Calculated properties

Crystal & System & Functional & Remark & Result \\
\hline
H-saturated Si(001)-(2×1) with in-plane strain ε_xx = ε_yy = −3.0% & neutral Al atom on Si's site, cell area 2.22 nm² & r2SCAN+rVV10 & this method missed its lab check & segregation energy from the ninth atomic layer to the top atomic layer (negative if favourable) -0.25 eV; segregation energy from the ninth atomic layer to the second atomic layer (negative if favourable) -0.03 eV; segregation energy from the ninth atomic layer to the third atomic layer (between the dimer rows) (negative if favourable) -0.26 eV; segregation energy from the ninth atomic layer to the third atomic layer (under a dimer row) (negative if favourable) 0.14 eV; segregation energy from the ninth atomic layer to the fourth atomic layer (between the dimer rows) (negative if favourable) -0.14 eV; segregation energy from the ninth atomic layer to the fourth atomic layer (under a dimer row) (negative if favourable) 0.20 eV \\
clean Si(001)-(2×1) under +3.0% biaxial strain & neutral S atom on Si's site, 2.51 nm² supercell & rev-vdW-DF2//r2SCAN+rVV10 & r2SCAN+rVV10 missed its lab check; a bare dimer is flat rather than buckled in some state; on this stretched face a flat dimer may be lower; the dopant has lost some of that site's bonds; the reference's carrier lies at the surface, so it depends on that one's depth & segregation energy from the ninth atomic layer to the top atomic layer (negative if favourable) -2.64 eV; segregation energy from the ninth atomic layer to the third atomic layer (under a dimer row) (negative if favourable) -1.15 eV \\
clean Si(001)-2×1, strained by +1.5% in its plane & neutral Pb atom on Si's site, 2.44 nm² cell & RPBE//r2SCAN+rVV10 & r2SCAN+rVV10 missed its lab check & segregation energy from the ninth atomic layer to the top atomic layer (negative if favourable) -1.82 eV; segregation energy from the ninth atomic layer to the second atomic layer (negative if favourable) -0.55 eV; segregation energy from the ninth atomic layer to the third atomic layer (between the dimer rows) (negative if favourable) -0.46 eV; segregation energy from the ninth atomic layer to the fourth atomic layer (between the dimer rows) (negative if favourable) -0.32 eV; segregation energy from the ninth atomic layer to the fourth atomic layer (under a dimer row) (negative if favourable) 0.05 eV; segregation energy from the ninth atomic layer to the sixth atomic layer (negative if favourable) -0.03 eV \\
chlorine-terminated Ge(001)-2×1 surface & neutral Al atom on Ge's site, 1.28 nm² supercell & HSE06-D3(BJ)//r2SCAN+rVV10 & r2SCAN+rVV10 missed its lab check & segregation energy from the ninth atomic layer to the top atomic layer (negative if favourable) -0.82 eV; segregation energy from the ninth atomic layer to the second atomic layer (negative if favourable) 0.10 eV; segregation energy from the ninth atomic layer to the third atomic layer (between the dimer rows) (negative if favourable) -0.20 eV; segregation energy from the ninth atomic layer to the third atomic layer (under a dimer row) (negative if favourable) 0.23 eV; segregation energy from the ninth atomic layer to the fourth atomic layer (between the dimer rows) (negative if favourable) -0.09 eV; segregation energy from the ninth atomic layer to the fourth atomic layer (under a dimer row) (negative if favourable) 0.12 eV \\
clean Ge(001)-2×1, strained by −3.0% in its plane & neutral N atom on Ge's site, 1.20 nm² cell & RPBE//r2SCAN+rVV10 & r2SCAN+rVV10 missed its lab check; may include the trapping of the dopant's carrier & segregation energy from the ninth atomic layer to the top atomic layer (negative if favourable) -1.86 eV; segregation energy from the ninth atomic layer to the third atomic layer (between the dimer rows) (negative if favourable) 0.01 eV; segregation energy from the ninth atomic layer to the fourth atomic layer (between the dimer rows) (negative if favourable) 0.00 eV; segregation energy from the ninth atomic layer to the fourth atomic layer (under a dimer row) (negative if favourable) -0.71 eV; segregation energy from the ninth atomic layer to the sixth atomic layer (negative if favourable) -0.11 eV \\